First-principles data

a ligand-transfer intermediate in the gas-phase reaction Rh(CH<sub>3</sub>)<sub>2</sub>Cl + Al(CH<sub>3</sub>)<sub>3</sub> → Rh(CH<sub>3</sub>)<sub>3</sub> + Al(CH<sub>3</sub>)<sub>2</sub>Cl (singlet state, old and new bonds both present) was studied in ωB97X-D3(BJ), where its Al-Cl distance (bond that the reaction forms) equals 2.19 Å and its Al-Cl Mayer bond order (bond that the reaction forms) equals 0.81.
Within ωB97X-D3(BJ), an intermediate complex in the ligand exchange RuCl4 + AlI3 → RuCl3I + AlClI2 in the gas phase (singlet spin state, old bonds retained alongside the new) (remark: spin-contaminated) is found to have a Al-Cl distance (bond that the reaction forms) of 2.17 Å and a Al-Cl Mayer bond order (bond that the reaction forms) of 0.86.
Within ωB97X-D3(BJ), the product complex for the gas-phase ligand-exchange reaction RhHCl<sub>2</sub> + AlH<sub>3</sub> → RhH<sub>2</sub>Cl + AlH<sub>2</sub>Cl (triplet electronic state) is found to have a Al-Cl distance (bond that the reaction forms) of 2.10 Å and a Al-Cl Mayer bond order (bond that the reaction forms) of 1.18.
Within ωB97X-D3(BJ), the vapor-phase ligand metathesis of Al(CH<sub>3</sub>)<sub>2</sub>Cl with TiCl<sub>4</sub> giving Al(CH<sub>3</sub>)Cl<sub>2</sub> and Ti(CH<sub>3</sub>)Cl<sub>3</sub> is found to have a Al-Cl distance (new bond in the first product) of 2.09 Å, a Al-Cl Mayer bond order (new bond in the first product) of 1.21, a Hirshfeld charge on the Al in the first product of 0.56 e, a Ti-C distance (new bond in the second product) of 2.01 Å, a Ti-C Mayer bond order (new bond in the second product) of 1.20 and a Hirshfeld charge on the Ti in the second product of 0.45 e.